First-principles data

r²SCAN+D3(BJ) gives AsSeBr (No. 11) (with the lattice vectors of AsSeCl) a lowest zone-centre optic mode frequency (negative when imaginary) of 67.32 cm⁻¹.
r²SCAN predicts that BaMgZnGa2 (I-4m2) (+2% uniaxial strain along [110], other dimensions held) has a lowest zone-centre optic mode frequency (negative when imaginary) of 83.33 cm⁻¹.
r²SCAN predicts that HgZn₂SeTe₂ (No. 44) (+0.5% strain applied along the [010] axis) has a lowest zone-centre optic mode frequency (negative when imaginary) of 26.97 cm⁻¹.
r²SCAN predicts that Z-phase TaCrN (No. 129) (+1% (100) biaxial strain, out-of-plane dimension fixed) has a lowest zone-centre optic mode frequency (negative when imaginary) of 108.8 cm⁻¹.
rVV10 predicts that CoSbS₄ (No. 12) (with the lattice vectors of CoAsS₄) has a lowest zone-centre optic mode frequency (negative when imaginary) of 116.7 cm⁻¹.
GGA-PBEsol gives MgSbSe2Br (C2/m) a lowest zone-centre optic mode frequency (negative when imaginary) of 44.86 cm⁻¹, an ε∞ (isotropic average) of 8.573 and a direction-averaged n(0) of 2.928.
HSE06+D3 predicts that TlBiCl₆ (No. 149) (with the lattice vectors of InBiCl₆) has a lowest zone-centre optic mode frequency (negative when imaginary) of 36.66 cm⁻¹.
GGA-PBEsol gives Ag₂InGaS₄ (No. 121) a lowest zone-centre optic mode frequency (negative when imaginary) of 43.30 cm⁻¹, a κl,avg (300 K) of 1.538 W/m·K, a κL perpendicular to c at room temperature of 1.685 W/m·K and a mean phonon thermal conductivity κph at room temperature, excluding phonon-isotope scattering of 1.543 W/m·K.
GGA-PBEsol predicts that Zr₃Co₄Ge₄ (No. 71) (-2.4% (001) biaxial strain, out-of-plane dimension fixed) has a lowest zone-centre optic mode frequency (negative when imaginary) of 104.2 cm⁻¹.
SOGGA predicts that AgMg₂GaO₄ (No. 121) has a lowest zone-centre optic mode frequency (negative when imaginary) of 81.65 cm⁻¹.
GGA-PBEsol gives ZrHfZn (I4mm) (on the lattice of ZrTiZn) a lowest zone-centre optic mode frequency (negative when imaginary) of 145.0 cm⁻¹.
HSE predicts that HfNiP (No. 187) (-1.2% isotropic strain within the (0001) plane) has a lowest zone-centre optic mode frequency (negative when imaginary) of 143.0 cm⁻¹.
MACE-MPA-0 (machine-learned potential) gives Cu4Bi (I4/m) a lowest zone-centre optic mode frequency (negative when imaginary) of 83.36 cm⁻¹.
GGA-PBEsol predicts that Al₂PSb (No. 160) (with the lattice vectors of Ga₂PSb) has a lowest zone-centre optic mode frequency (negative when imaginary) of 39.48 cm⁻¹.
r²SCAN predicts that V₅Ge (No. 65) (at a pressure of 10 GPa) has a lowest zone-centre optic mode frequency (negative when imaginary) of 139.2 cm⁻¹.
GGA-PBEsol predicts that CdMgSTe (No. 25) has a lowest zone-centre optic mode frequency (negative when imaginary) of 50.12 cm⁻¹.
PET-OMat-S (machine-learned potential) predicts that CaLaCeZn (No. 139) has a lowest zone-centre optic mode frequency (negative when imaginary) of 41.42 cm⁻¹.
GGA-PBEsol gives BaSr₅SSe₃Te₂ (No. 8) a lowest zone-centre optic mode frequency (negative when imaginary) of 48.53 cm⁻¹.
rVV10 predicts that tellurium disulfide (No. 166) (-3% isotropic strain within the (0001) plane) has a lowest zone-centre optic mode frequency (negative when imaginary) of 87.35 cm⁻¹.
HSE gives WMoNiAl (No. 216) (with the lattice vectors of TaMoNiAl) a lowest zone-centre optic mode frequency (negative when imaginary) of 172.4 cm⁻¹.
r²SCAN predicts that wolfram (No. 223) (uniaxial ε_[110] = +1%, ε⊥ = 0) has a lowest zone-centre optic mode frequency (negative when imaginary) of 97.84 cm⁻¹.
MACE-MPA-0 (machine-learned potential) gives lithium metathiogermanate (No. 9) a lowest zone-centre optic mode frequency (negative when imaginary) of 76.43 cm⁻¹.
HSE predicts that CaLaAgGa (F-43m) has a lowest zone-centre optic mode frequency (negative when imaginary) of 71.57 cm⁻¹.
SevenNet-l3i5 (machine-learned potential) predicts that CsRbHOI (Cm) has a lowest zone-centre optic mode frequency (negative when imaginary) of 26.00 cm⁻¹.
r²SCAN gives Nb₂Pd (No. 69) (+1% (100) biaxial strain, out-of-plane dimension fixed) a lowest zone-centre optic mode frequency (negative when imaginary) of 77.09 cm⁻¹.
rVV10 gives In2GaTeSe2 (P3m1) (-1.6% uniaxial strain along [11-20]) a lowest zone-centre optic mode frequency (negative when imaginary) of 13.59 cm⁻¹.
PET-OMat-S (machine-learned potential) predicts that VTi₃C₄ (No. 65) has a lowest zone-centre optic mode frequency (negative when imaginary) of 195.7 cm⁻¹.
PET-OMAD-S (machine-learned potential) gives Zr2InAl (P4/mmm) a lowest zone-centre optic mode frequency (negative when imaginary) of 101.4 cm⁻¹.
PET-OMat-S+D3(BJ) (machine-learned potential) predicts that BeHgSn₂As₄ (No. 82) has a lowest zone-centre optic mode frequency (negative when imaginary) of 39.87 cm⁻¹, a κl,avg (300 K) of 3.816 W/m·K, a κL perpendicular to c at room temperature of 4.246 W/m·K, a lattice thermal conductivity κL along c at room temperature of 2.956 W/m·K and a mean phonon thermal conductivity κph at room temperature, excluding phonon-isotope scattering of 3.876 W/m·K.
r²SCAN gives Nb2Pt (I4/mcm) (at 6 GPa) a lowest zone-centre optic mode frequency (negative when imaginary) of 89.37 cm⁻¹.
GGA-PBEsol gives PdAu₄Sn (No. 12) a lowest zone-centre optic mode frequency (negative when imaginary) of 52.64 cm⁻¹.
r²SCAN predicts that HgCd₄Se₄Te (No. 44) (with the lattice vectors of HgZn₄Se₄Te) has a lowest zone-centre optic mode frequency (negative when imaginary) of -41.51 cm⁻¹.